Q: What does r²SCAN give for In$_2$CuAgS$_4$ (I$\bar{4}$2m)?
A: The electron density of states mass is 0.094 m_e, the effective density of conduction states at 300 K is 7.3e+17 per cm³, the distance to the next conduction band is 2.05 eV, the hole mass is 0.89 m_e, the hole density of states mass is 1.7 m_e and the effective density of valence states at 300 K is 5.7e+19 per cm³.

Q: What does r²SCAN give for PmScS3 (Pnma)?
A: The electron density of states mass is 4.9 m_e, the effective density of conduction states at 300 K is 2.7e+20 per cm³, the distance to the next conduction band is 0.00 eV, the hole mass is 0.66 m_e, the hole density of states mass is 0.84 m_e and the effective density of valence states at 300 K is 1.9e+19 per cm³.

Q: What does r²SCAN give for PdHg$_2$KF$_8$ (P$\bar{1}$)?
A: The electron density of states mass is 10 m_e, the effective density of conduction states at 300 K is 8.1e+20 per cm³, the distance to the next conduction band of its spin is 0.09 eV, the hole density of states mass is 21 m_e, the effective density of valence states at 300 K is 2.3e+21 per cm³ and the distance to the next valence band of its spin is 0.38 eV.

Task: estimate the r²SCAN+rVV10 result for Bi$_2$YTl$_3$Se$_6$ (C2/m).
Answer: electron density of states mass 0.30 m_e, effective density of conduction states at 300 K 4.1e+18 per cm³, distance to the next conduction band 0.79 eV, hole mass 0.83 m_e, hole density of states mass 1.1 m_e and effective density of valence states at 300 K 2.8e+19 per cm³

Task: estimate the r²SCAN+rVV10 result for C$_{20}$H$_{42}$S$_2$ (P$\bar{1}$).
Answer: electron density of states mass 2.6 m_e, effective density of conduction states at 300 K 1e+20 per cm³, distance to the next conduction band 0.19 eV, hole mass 5.7 m_e, hole density of states mass 3.4 m_e and effective density of valence states at 300 K 1.6e+20 per cm³

Task: estimate the r²SCAN result for Ca2Sn3O8 (P63mc).
Answer: electron density of states mass 0.37 m_e, effective density of conduction states at 300 K 5.6e+18 per cm³, distance to the next conduction band 1.04 eV, hole mass 21 m_e, hole density of states mass 26 m_e and effective density of valence states at 300 K 3.3e+21 per cm³

Task: estimate the r²SCAN+U+rVV10 result for MnFrBr$_3$ (P6$_3$/mmc).
Answer: electron density of states mass 1.6 m_e, effective density of conduction states at 300 K 5e+19 per cm³, distance to the next conduction band of its spin 0.16 eV, hole mass 4.4 m_e, hole density of states mass 17 m_e and effective density of valence states at 300 K 1.7e+21 per cm³

Task: estimate the r²SCAN result for La4CrOSe6 (Pmn21).
Answer: electron density of states mass 5.6 m_e, effective density of conduction states at 300 K 3.3e+20 per cm³, distance to the next conduction band of its spin 0.00 eV, hole mass 2.9 m_e, hole density of states mass 2.5 m_e and effective density of valence states at 300 K 9.8e+19 per cm³

Q: What does r²SCAN give for KSF$_5$ (Cc)?
A: The electron density of states mass is 5.9 m_e, the effective density of conduction states at 300 K is 3.6e+20 per cm³, the distance to the next conduction band is 0.00 eV, the hole mass is 13 m_e, the hole density of states mass is 26 m_e and the effective density of valence states at 300 K is 3.3e+21 per cm³.

Q: What does r²SCAN+U give for Co$_3$C$_2$O$_{10}$Se$_2$ (C2/m)?
A: The electron density of states mass is 3.7 m_e, the effective density of conduction states at 300 K is 1.8e+20 per cm³, the distance to the next conduction band of its spin is 0.02 eV, the hole mass is 6.8 m_e, the hole density of states mass is 5.8 m_e and the effective density of valence states at 300 K is 3.5e+20 per cm³.

Q: What does r²SCAN give for ScBa$_2$O$_3$Br (P4/nmm)?
A: The electron density of states mass is 0.82 m_e, the effective density of conduction states at 300 K is 1.9e+19 per cm³, the distance to the next conduction band is 0.42 eV, the hole mass is 2.6 m_e, the hole density of states mass is 4.5 m_e and the effective density of valence states at 300 K is 2.4e+20 per cm³.

Task: estimate the r²SCAN+rVV10 result for Hg$_5$At$_2$ (C2/m).
Answer: electron density of states mass 0.27 m_e, effective density of conduction states at 300 K 3.5e+18 per cm³, distance to the next conduction band 0.49 eV, hole mass 0.52 m_e, hole density of states mass 1.3 m_e and effective density of valence states at 300 K 3.8e+19 per cm³

Task: estimate the r²SCAN result for HfRaTeO$_6$ (P$\bar{3}$1c).
Answer: electron density of states mass 0.63 m_e, effective density of conduction states at 300 K 1.2e+19 per cm³, distance to the next conduction band 0.13 eV, hole mass 2.2 m_e, hole density of states mass 2.1 m_e and effective density of valence states at 300 K 7.7e+19 per cm³

Q: What does r²SCAN give for RbAsF$_4$ (P2$_1$)?
A: The electron density of states mass is 4.8 m_e, the effective density of conduction states at 300 K is 2.6e+20 per cm³, the distance to the next conduction band is 0.10 eV, the hole mass is 15 m_e, the hole density of states mass is 26 m_e and the effective density of valence states at 300 K is 3.2e+21 per cm³.

Task: estimate the r²SCAN+rVV10 result for Na$_2$Mg$_2$(C$_2$O$_4$)$_3$·2H$_2$O (P2$_1$/c).
Answer: electron density of states mass 12 m_e, effective density of conduction states at 300 K 1e+21 per cm³, distance to the next conduction band 0.00 eV, hole mass 7.1 m_e, hole density of states mass 9.9 m_e and effective density of valence states at 300 K 7.9e+20 per cm³

Q: What does r²SCAN give for CaHoCuSe3 (Cmcm)?
A: The electron density of states mass is 0.86 m_e, the effective density of conduction states at 300 K is 2e+19 per cm³, the distance to the next conduction band is 0.33 eV, the hole mass is 0.89 m_e, the hole density of states mass is 1.2 m_e and the effective density of valence states at 300 K is 3.1e+19 per cm³.